AsS (P63mc, hexagonal) by PBEsol+D3 (remark: doubtful: it includes the strain energy of another functional's geometry) → relative total energy (C2/c phase taken as zero) 463.3 meV per atom